DFT results

rhombohedral MgCu4P2 (R-3m) / r²SCAN / shear modulus of elasticity 18 GPa / Young's modulus 51 GPa
triclinic Na2Mo2S3 (P-1) / r²SCAN / shear modulus of elasticity 23 GPa / Young's modulus 59 GPa
monoclinic NaCa14Ru(O2)16 (C2/m) / r²SCAN / shear modulus of elasticity 40 GPa / Young's modulus 104 GPa
orthorhombic TiAu2Al5 (Pmma) / r²SCAN / shear modulus of elasticity 39 GPa / Young's modulus 105 GPa